Calculated properties

The band of the O-H stretch of weakly hydrogen-bonded OH bonded to Si (the lower in wavenumber of 2 such; one mode per cell) at the reacting site after the step O-H* + HfCl4 → O-HfCl3* + HCl on (101) surface of α-cristobalite SiO2 with 4.9 Q³ silanols/nm² (cell area 1.6 nm²) was studied in r2SCAN+rVV10 (remark: such values missed their lab check in r2SCAN+rVV10; the product may have lower forms; rough for a hydrogen-bonded group), where its anharmonic wavenumber (Morse estimate) equals 3417 cm-1. The band of the O-H stretch of hydrogen-bonded OH bonded to two Hf (the lower in wavenumber of 2 such; one mode per cell) at the reacting site after the step O-H* + WF6 → O-WF5* + HF on hydroxylated (-111)-oriented monoclinic HfO2 surface with 2.3 × 10¹⁴ terminal and 2.3 × 10¹⁴ bridging OH per cm² (cell area 1.3 nm²) was studied in r2SCAN+rVV10 (remark: such values missed their lab check in r2SCAN+rVV10; the product may have lower forms; rough for a hydrogen-bonded group), where its anharmonic wavenumber (Morse estimate) equals 3139 cm-1. The band of the symmetric N-H stretch of weakly hydrogen-bonded NH2 bonded to Si (one mode per cell) at the reacting site before the step N-H* + SiH2I2 → N-SiH2I* + HI on β-Si3N4(0001) with 6.0 NH2 and 6.0 NH per nm² (1.5 nm² cell) was studied in r2SCAN+rVV10 (remark: such values missed their lab check in r2SCAN+rVV10; rough for a hydrogen-bonded group), where its anharmonic wavenumber (Morse estimate) equals 3340 cm-1.